Crystal & Space group & Case & Functional & Remark & Result \\
\hline
amorphous multicomponent oxide with In, Ga and Zn cations in a mole ratio of 2:1:3 & - & O atom (bonded to 1 In, 1 Ga and 2 Zn; 3.70 Å from the defect) at an O vacancy with two H 3.6 and 3.9 Å away (charge +2; as one H on metal and a hydroxyl; the missing O was bonded to 1 In and 3 Zn; the metals nearest to the vacant site are Zn at 1.7 Å, Zn at 2.2 Å, Zn at 2.2 Å, In at 2.5 Å and Zn at 3.0 Å) & LAK on r2SCAN geometries & such values missed their lab check; a learned potential made the glass & ¹⁷O quadrupole coupling C_Q (eQV_zz/h) -3.05 MHz \\
amorphous In-Zn oxide (In:Zn = 1:2) & - & O atom (neighbours Zn at 1.92 Å (which has 4 O), Zn at 1.97 Å (4 O), Zn at 1.99 Å (4 O), In at 2.22 Å (6 O); 3.55 Å from the defect) at an O vacancy (charge 0; the missing O was bonded to 4 Zn; nearest metals Zn at 1.6 Å, Zn at 1.7 Å, Zn at 1.8 Å, Zn at 2.4 Å and Zn at 3.4 Å), 1 eV broadening, energy scale calibrated to ZnO's measured peak & LAK with a full core hole on r2SCAN geometries & not checked against measurements; a learned potential made the glass & oxygen K-edge photoabsorption cross section at peak 1 of 3 0.99 Mb; σ_peak (O K-edge, 2nd of 3 peaks) 0.83 Mb; O K-edge XANES peak cross-section (peak 3 of 3) 0.73 Mb \\
Si & - & carbon substitutional adjacent to a bismuth substitutional (C(Si)–Bi(Si)), total spin moment of 0 μB in the +1 charge state and 1 μB in the 0 charge state & DFT-HSE06 & - & ΔQ (+1/0) 1.78 amu^½ Å; maximum atomic displacement between charge states +1 and 0 0.28 Å \\
Pd2Si & P-62m & W migration by the vacancy mechanism, on Pd's site, paired with a vacancy of Pd, rich limits set by the pure elements or spontaneous vacancies, ignoring other compounds & optB86b-vdW on r2SCAN geometries & the same calculation in r2SCAN missed its lab check; diffusion in real samples may be far faster & activation energy for diffusion including vacancy formation in the palladium-rich limit 2.96 eV; activation energy for diffusion including vacancy formation in the silicon-rich limit 1.95 eV \\